Computed values

F-43m InAs(100) on F-43m ZnTe(100), fit 2 was studied in r2SCAN+rVV10 with HSE06 band edges, where its valence band offset of InAs with respect to ZnTe equals -0.14 eV.

a P42/mnm MgF2(100)/I-42d CdSnAs2(101) stack was studied in r2SCAN+rVV10 with HSE06 band edges, where its valence band offset of MgF2 with respect to CdSnAs2 equals -6.16 eV and its conduction band offset of MgF2 with respect to CdSnAs2 equals 3.28 eV.

Within r2SCAN+rVV10 with dielectric-dependent hybrid r2SCAN band edges, F-43m InP(110) on I-42d CuAlTe2(110), fit 3 (remark: this method missed its lab check) is found to have a valence band offset of InP with respect to CuAlTe2 of -0.41 eV and a conduction band offset of InP with respect to CuAlTe2 of -1.11 eV.

a F-43m ZnSe(100)/I-42d ZnSnP2(100) stack, lattice match 2 was studied in r2SCAN+rVV10 with HSE06 band edges (remark: not checked against measurements), where its valence band offset of ZnSe with respect to ZnSnP2 equals -0.22 eV and its conduction band offset of ZnSe with respect to ZnSnP2 equals 0.41 eV.

an I4/mmm Bi2O2Se(112)/Pc Ag2ZnSiO4(010) stack was studied in r2SCAN+rVV10 with HSE06 band edges, where its valence band offset of Bi2O2Se with respect to Ag2ZnSiO4 equals 0.81 eV.

Within r2SCAN+rVV10 with HSE06 band edges, P213 ZrOS(110) on Pnma LaGaO3(100) is found to have a valence band offset of ZrOS with respect to LaGaO3 of 1.72 eV and a conduction band offset of ZrOS with respect to LaGaO3 of -0.30 eV.

a R3m BaTiO3(11-20)/I4/mmm Bi2O2Se(103) stack was studied in r2SCAN+rVV10 with HSE06 band edges, where its valence band offset of BaTiO3 with respect to Bi2O2Se equals -1.82 eV.

P63mc MgTe(11-20) on P4/nmm CaHBr(001) was studied in r2SCAN+rVV10 with HSE06 band edges, where its valence band offset of MgTe with respect to CaHBr equals 1.28 eV and its conduction band offset of MgTe with respect to CaHBr equals -0.76 eV.

Within hybrid DFT (HSE06), an I-42d CuAlTe2(110)/P-4m2 AlInAs2(112) [zincblende (110)] stack, lattice match 2 (remark: not checked against measurements) is found to have a valence band offset of CuAlTe2 with respect to AlInAs2 of 0.23 eV and a conduction band offset of CuAlTe2 with respect to AlInAs2 of 0.93 eV.

Within r2SCAN+rVV10 with HSE06 band edges, an I4/mcm Ba3SiO5(112)/Fm-3m GeTe(110) stack is found to have a valence band offset of Ba3SiO5 with respect to GeTe of -0.22 eV and a conduction band offset of Ba3SiO5 with respect to GeTe of 4.43 eV.

Within r2SCAN+rVV10 with HSE06 band edges, P63mc InN(10-10) on R-3m RbLuO2(0001) is found to have a valence band offset of InN with respect to RbLuO2 of -0.70 eV and a conduction band offset of InN with respect to RbLuO2 of -5.18 eV.

an I-42d ZnGeAs2(110)/I-42d ZnGeP2(110) stack was studied in hybrid DFT (HSE06) (remark: not checked against measurements), where its valence band offset of ZnGeAs2 with respect to ZnGeP2 equals 0.46 eV and its conduction band offset of ZnGeAs2 with respect to ZnGeP2 equals -0.37 eV.

P63mc AlN(11-20) on Pna21 CdP2(100) was studied in r2SCAN+rVV10 with HSE06 band edges, where its valence band offset of AlN with respect to CdP2 equals -1.69 eV and its conduction band offset of AlN with respect to CdP2 equals 1.84 eV.

a Pnma YF3(101)/I4/mcm TlInSe2(100) stack was studied in r2SCAN+rVV10 with HSE06 band edges, where its valence band offset of YF3 with respect to TlInSe2 equals -5.66 eV.

Fm-3m SrO(100) on R-3 ZnTiO3(0001) was studied in r2SCAN+rVV10 with HSE06 band edges, where its valence band offset of SrO with respect to ZnTiO3 equals 1.78 eV and its conduction band offset of SrO with respect to ZnTiO3 equals 1.79 eV.

Within r2SCAN+rVV10 with dielectric-dependent hybrid r2SCAN band edges, a F-43m InP(110)/P-4m2 AlGaAs2(112) [zincblende (110)] stack, lattice match 2 (remark: not checked against measurements) is found to have a valence band offset of InP with respect to AlGaAs2 of -0.11 eV and a conduction band offset of InP with respect to AlGaAs2 of -0.43 eV.

a F-43m AlAs(110)/Pnma CaSnO3(001) stack was studied in r2SCAN+rVV10 with HSE06 band edges, where its valence band offset of AlAs with respect to CaSnO3 equals 2.95 eV and its conduction band offset of AlAs with respect to CaSnO3 equals 0.73 eV.

a Fd-3m Si(110)/P4mm BaTiO3(100) stack was studied in r2SCAN+rVV10 with HSE06 band edges, where its valence band offset of Si with respect to BaTiO3 equals 2.42 eV and its conduction band offset of Si with respect to BaTiO3 equals 0.25 eV.

Within r2SCAN+rVV10 with HSE06 band edges, an I4/mmm Sr4As2O(001)/Fd-3m Si(100) stack is found to have a valence band offset of Sr4As2O with respect to Si of -0.30 eV and a conduction band offset of Sr4As2O with respect to Si of 0.33 eV.

F-43m ZnSe(110) on I-42d AgAlS2(101) was studied in r2SCAN+rVV10 with HSE06 band edges, where its valence band offset of ZnSe with respect to AgAlS2 equals 0.40 eV and its conduction band offset of ZnSe with respect to AgAlS2 equals -0.45 eV.

As measured, the interface of InP with CdS has a valence band offset of 0.77 eV (InP's edge is the higher, (110) face, crystalline CdS on InP(110), photoemission). Within r2SCAN+rVV10, a F-43m InP(110)/F-43m CdS(110) stack is found to have a valence band offset of InP with respect to CdS of 0.76 eV.

an I-42d MgSiAs2(001)/Fd-3m Ge(100) stack, lattice match 2 was studied in r2SCAN+rVV10 with HSE06 band edges (remark: this method missed its lab check), where its valence band offset of MgSiAs2 with respect to Ge equals -1.07 eV and its conduction band offset of MgSiAs2 with respect to Ge equals 0.02 eV.

Within r2SCAN+rVV10 with HSE06 band edges, a Fddd Sc2S3(001)/F-43m GaP(110) stack is found to have a valence band offset of Sc2S3 with respect to GaP of -1.19 eV and a conduction band offset of Sc2S3 with respect to GaP of -1.47 eV.

I4/mmm Ba2HfS4(110) on P63/mmc WS2(0001) was studied in r2SCAN+rVV10 with HSE06 band edges, where its valence band offset of Ba2HfS4 with respect to WS2 equals -0.91 eV and its conduction band offset of Ba2HfS4 with respect to WS2 equals -0.79 eV.